Simulation summary

[r²SCAN] Al31NiV64C32 (P-6m2): density ρ = 4.99 g/cm3, energy relative to competing phases = 8 meV/atom, cohesive energy = 5.73 eV/atom, N(E_F) = 0.60 per eV per atom
[r2SCAN+rVV10] NdAsTe (Pnma), (111) face: surface energy per unit area = 0.89 J m⁻²
[RPBE] SnRh3Mg2 (Cmmm), (010) face, slab: large: ΔE_O (RPBE) = -0.02 eV, RPBE adsorption energy of CO = -2.04 eV, ΔE(*O) − ΔE(*CO) (GGA-RPBE) = 2.024 eV
[the study of adsorption in HSE06 (starting from r2SCAN's structures)] V3ScO9 (C2/c), (100) face, slab: large: OH adsorption energy (HSE06) = 1.55 eV
[a search for surface states (r2SCAN)] α-Mg2GeO4: calculated band gap narrowing due to unoccupied surface states = 0.07 eV, calculated extension of filled surface states into the gap from the valence band edge = 0.09 eV, calculated combined extension of occupied and unoccupied surface states into the gap = 0.17 eV
[HSE06] Eu4H9 (I4/mmm): calculated energy gap = 0.00 eV
[the study of doping limits (r2SCAN+rVV10, against HSE06's band edges)] SrGeSe2 (Pmc21): upper limit of the Fermi level under n-type doping, measured down from the CBM = -0.16 eV, p-type pinning level E_pin − E_VBM = -0.10 eV
[the study of a defect (r2SCAN, against HSE06's band edges)] monoclinic MoY2O6, Cu_i center: defect formation energy at mid-gap under the most favorable growth conditions = 1.57 eV, interstitial E_f at E_F = E_g/2 (elemental chemical potential) = 1.57 eV
[HSE06] PdPr2O4 (Cmce) (remark: 4f levels left out): calculated energy gap = 1.44 eV
[r2SCAN+rVV10] Heusler GaNbNi2 (Fm-3m), (111) face, ISPIN = 1: work function φ = 4.90 eV
[r²SCAN] ZrInSn (Cmcm), (131) surface: work function φ = 4.00 eV
[r²SCAN] PdIr3La6 (P2_1/m): formation energy per atom = -0.75 eV/atom